{"compound": "elementary step CH2CC* + * → CHCC* + H* on Al3Ta(110) with Al termination", "method": "r²SCAN+rVV10//rev-vdW-DF2", "remark": "the same calculation in rev-vdW-DF2 missed its lab check", "activation barrier from the adsorbed reactant [eV]": 1.23}